First-principles data

compound & space group & system & method & remark & log10 of the vacancies per host atom needed to trap half of the F (100 °C) & log10 of the vacancies per host atom needed to trap half of the F (400 °C) & log10 of the vacancies per host atom needed to trap half of the F (800 °C) \\
\hline
Ta2C & P-3m1 & F trapped at a vacancy of C & PBEsol on rescaled r2SCAN geometries & not checked against measurements & -17.1 & -10.0 & -6.7 \\